First-principles data

crystal; symmetry; system; functional; 1D u_rms (Ge, 298 K, PBEsol) [Å]
Hf2TaGe2; P4/mbm; element: Ge; PBEsol, harmonic; 0.060
ThPd2Ge2; I4/mmm; element: Ge; PBEsol, harmonic; 0.092